DFT results

We ran ωB97M-V without VV10//ωB97X-D3(BJ) on gaseous BBr2 (name: boron dibromide) (remark: not checked against measurements) and found that its mean static electronic polarizability ⟨α⟩ is 8.94 Å³.
When the substitutional-interstitial Ru-B pair (Ru on the Cu site) in Cu (copper) in Fm-3m (108 atoms in the defect-free supercell) is calculated with r2SCAN meta-GGA (remark: not checked against measurements; the lone B has another site of nearly the same energy), the binding energy (most stable structure identified, positive for attraction and negative for repulsion) is 0.862 eV.
When a Ga atom (bonded to 4 O; 3.97 Å from the defect) at an O vacancy (charge +2; the missing O was bonded to 1 In and 2 Ga; nearest metals Ga at 2.0 Å, In at 2.4 Å, Ga at 2.5 Å, Ga at 3.4 Å and Ga at 3.7 Å) in amorphous indium gallium oxide with an atomic In:Ga ratio of 1:5 is calculated with LAK on r2SCAN geometries (remark: such values missed their lab check; a learned potential made the glass; the structure isn't a minimum in HSE06; includes a lasting rearrangement of the glass), the ⁷¹Ga QCC (C_Q) is 13.2 MHz.
When an ordered monolayer of the alcohol C10H5F17O (R-OH → RO* + H*, R = 1H,1H,2H,2H-perfluorodecyl, H* on a surface anion) on bare Cu2O(111) (3.23 molecules per nm², 1 per cell) is calculated with BEEF-vdW on rev-vdW-DF2 geometries (remark: not checked against measurements; a non-stoichiometric surface may be more stable; protons moved, so the layer isn't quite the equation's product; includes a rearrangement of the surface), the per-molecule reaction energy ΔE_r (from the uncoated surface and gaseous reactant, ΔE_r < 0 favorable) is -1.86 eV.
We ran r2SCAN-D4//ωB97X-D3(BJ) on bond scission in a free W(CO)5 molecule to form W(CO)4 and CO (remark: not checked against measurements) and found that its BDE at 0 K is 2.07 eV.
When wurtzite Al0.75Sc0.25N with Gd on 2.08% of the cation sites (stress-free, one quasi-random Al35Sc12GdN48 cell) is calculated with r2SCAN+rVV10, the longitudinal acoustic velocity along c (open circuit) is 9.12 km/s.
We ran harmonic transition-state theory on optB88-vdW//rev-vdW-DF2 on the reaction Al(C2H5)* → Al* + C2H5* on Al-terminated RuAl(100) (remark: the same calculation in rev-vdW-DF2 missed its lab check on barriers) and found that its base-10 logarithm of the forward reaction rate constant in s⁻¹ at 200 °C is 11.7, its base-10 logarithm of the forward reaction rate constant in s⁻¹ at 300 °C is 11.8, its base-10 logarithm of the forward reaction rate constant in s⁻¹ at 400 °C is 11.9 and its log10 of the reverse reaction rate per site in s⁻¹ at unit coverages and 300 °C is 9.2.
When the reaction TiCl* + H* → Ti* + HCl* on Si-terminated C54-TiSi2(111) is calculated with RPBE//rev-vdW-DF2 (remark: this method puts whole depositions too far uphill), the ΔE_rxn (species adsorbed separately) is 2.06 eV.
We ran rev-vdW-DF2 on the reaction H2O* + I* → HI* + OH* on Rh(111) and found that its stretched O-H bond length in the TS geometry (bond breaking) is 2.14 Å, its H-I bond length in the transition state (forming bond) is 1.70 Å, its absolute value of the transition-state imaginary frequency, frozen slab is 45 cm^-1, its q_ads(TS), net Bader charge is -0.20 e and its ZPE correction to E_a,fwd is -0.14 eV.
When an In atom (neighbours O at 2.09, 2.19, 2.21, 2.26, 2.32 and 2.34 Å; nearest metal Zn at 3.00 Å; 5.55 Å from the defect) at an O vacancy (charge +1; the missing O was bonded to 1 In, 1 Ga and 1 Zn; nearest metals In at 2.1 Å, Ga at 2.2 Å, Zn at 2.4 Å, Zn at 3.2 Å and Ga at 3.2 Å) in In-Ga-Zn oxide (amorphous, 1:3:6 metal atomic ratio) is calculated with r2SCAN meta-GGA (remark: a learned potential made the glass; it may ionize in a larger cell; this form is never the stable one in HSE06), the site-projected s spin magnetisation (PAW sphere) is 0.007 electrons, the on-site p spin magnetisation within the PAW radius is 0.003 electrons and the net spin of d character in the atom's projector augmented-wave sphere is 0.001 electrons.
We ran DFT-LDA on rock salt AlN with Mg on 25% of the cation sites and Ta on 12.5% of the cation sites (stress-free, one quasi-random Al30Mg12Ta6N48 cell) (remark: the same calculation in r2SCAN+rVV10 missed its lab check) and found that its E − E_wz is 8.8 meV per formula unit.
We ran HSE06 on r2SCAN+rVV10 geometries on polar orthorhombic (Pca21) ZrO2 with Mg on 3.12% of the cation sites and compensating vacancies on 1.56% of the O sites ((111) film at -1% biaxial strain, one quasi-random Zr31MgO63 cell, uniform polarization reversal with oxygen crossing the cation planes, through Pbcm) and found that its theoretical band gap (at the transition state) is 4.9 eV.
When (1-ethyl-1,4-cyclohexadiene)(ethylbenzene)ruthenium adsorbed on a full inhibitor layer of butanal (bound by butanal → C4H7O* + ½ H2; 3.8 per nm²) on bare Ru(0001) (1.57 nm² cell) is calculated with transition-state theory on r2SCAN+rVV10 (remark: not checked against measurements; with estimated vibrations), the molecular desorption activation energy from the local Arrhenius slope at 250 °C is 0.80 eV, the base-10 logarithm of the Arrhenius A factor for non-dissociative desorption in s⁻¹ at 250 °C is 19.1, the decadic logarithm of the molecular desorption rate constant in s⁻¹ at 150 °C is 9.5, the decadic logarithm of the molecular desorption rate constant in s⁻¹ at 250 °C is 11.4 and the decadic logarithm of the molecular desorption rate constant in s⁻¹ at 350 °C is 12.6.
We ran DD-RSH-CAM on a Zn atom occupying a C lattice site in 4H-silicon carbide (2b site, CN = 4 (Si), d_avg = 1.88 Å) and found that its PL band width W(300 K) for hole capture by the 0 state is 0.38 eV.
When C2H2 on Si-terminated tetragonal MoSi2(112) is calculated with RPBE//rev-vdW-DF2 (remark: the same calculation in rev-vdW-DF2 missed its lab check), the chemisorption or physisorption energy (negative if bound) is -1.64 eV and the E_f (vs. CH4(g), H2(g)) is 2.89 eV.
We ran ωB97X-D3(BJ) on the gas-phase protolysis Ir(MeCp)(cod) + HCOOH → Ir(HCOO)(cod) + MeCpH (MeCpH: 1-methylcyclopentadiene, cod: 1,5-cyclooctadiene) and found that its Ir-O bond length in the first product (bond formed by the reaction) is 2.15 Å, its first-product Mayer bond order for the newly created Ir–O bond is 0.79, its charge on Ir in the first product from Hirshfeld population analysis is 0.23 e, its new H–C bond length in the second product is 1.11 Å and its MBO(H–C) for the new bond in the second product is 0.92.
When a vacuum-separated HfO2 (001) slab containing 6 cation planes and constructed from the antipolar orthorhombic structure (space group Pbca) (indices based on a 10.0 × 5.2 × 5.0 Å unit cell, -1.5% in-plane biaxial strain, no adsorbates) is calculated with r2SCAN+rVV10 (remark: not checked against measurements), the distance between cation planes 1 and 2, counting inward from the surface (average of top and bottom faces) is 2.304 Å, the distance between cation planes 2 and 3, counting inward from the surface (average of top and bottom faces) is 2.596 Å and the distance between cation planes 3 and 4, counting inward from the surface (average of top and bottom faces) is 2.551 Å.
When a substitutional Pt dopant in c-silicon (lowest-energy configuration for each charge state) is calculated with HSE06 hybrid DFT (remark: the spin is unsure), the relaxation volume at charge -1, Fermi level at the top of the valence band is -1.9 Å³, the relaxation volume (charge state -1, electron reservoir at the CBM) is 1.0 Å³, the minimum dE_f/dε over defect orientations for biaxial tensile strain in the (001) plane, q = -1, E_F at the VBM is -108 meV/%, the biaxial strain coefficient of the defect formation energy ((001) plane, tensile positive), highest value over all orientations, charge state -1, Fermi energy at the valence-band edge is 76 meV/%, the dE_f/dε for uniaxial stress ∥ [110] (ε > 0 in tension, q = -1, E_F = E_VBM, min. over orientations) is -98 meV/% and the maximum strain derivative of the defect formation energy over orientations, uniaxial tension along [110], charge state -1, Fermi level at the VBM is 35 meV/%.
When a F interstitial defect in α-quartz silica (under the most favourable growth conditions for the dopant, Δμ_F = -2.55 eV relative to the elemental phase) is calculated with r2SCAN with HSE06 band edges (remark: a lower state may be missing; the guest may have taken a host atom's site; not checked against measurements), the ΔE_f(q = +1) with the Fermi energy at the VBM is 1.97 eV.
We ran DFT (PBEsol) on a Co atom occupying an Al lattice site in θ-copper dialuminide in I4/mcm (remark: not checked against measurements) and found that its lowest eigenvalue of the elastic dipole tensor (positive for lattice expansion) is -9.4 eV, its intermediate principal elastic dipole component (sign convention: positive = expansive) is -5.0 eV and its maximum eigenvalue of the elastic dipole tensor P_ij (positive = expansive) is -2.8 eV.
When the transition state of the gas-phase silylation Ni(tmeda)Cl2 + Si2H6 → Ni(tmeda)(SiH3)Cl + SiH3Cl (triplet path; tmeda: tetramethylethylenediamine) is calculated with ωB97X-D3(BJ), the net unpaired spin population on the atoms from the first reactant is 1.77.
We ran harmonic transition-state theory on rev-vdW-DF2 on the reaction Mo(C6H6)2* → Mo(cyclo[CCHCHCHCHCH])(C6H6)* + H* on Mo(110) precovered with 11.4 O per nm² (1.75 nm² of surface per periodic cell) (remark: this method missed its lab check on clean surfaces' barriers; includes a transfer of charge that depends on the cell, and is probably overstated; the layer has a lower arrangement that the search missed; the barrier may be too high, as the path starts above the reactants' lowest state; the layer rearranges into a higher form than its reference, and a lower one may exist) and found that its base-10 logarithm of the forward reaction rate constant in s⁻¹ at 200 °C is 1.0, its base-10 logarithm of the forward reaction rate constant in s⁻¹ at 300 °C is 3.1 and its base-10 logarithm of the forward reaction rate constant in s⁻¹ at 400 °C is 4.5.
We ran r2SCAN meta-GGA on an Os atom occupying a Si lattice site in beta-silicon nitride (total spin moment of 1 μB in the -5 charge state and 0 μB in the -6 charge state) (remark: an unsure charge correction; such energies were too low in their lab check) and found that its vertical absorption energy for exciting an electron from the defect at charge -6 to the conduction band is 0.82 eV and its vertical luminescence energy for valence-band hole capture, initial defect charge -6 is 4.17 eV.
We ran HSE06 hybrid DFT on a regular Si-Si bond near the interface of SiO2 on Si(001) under 1.5% biaxial tension (1.6 Å into the Si from interface 1, at a site bonded to 1 O + 3 Si, Fermi level at the VBM of Si) (remark: one site in one model; not checked against measurements) and found that its E_form in charge state q = 0, referenced to the as-built neutral configuration is 0.00 eV.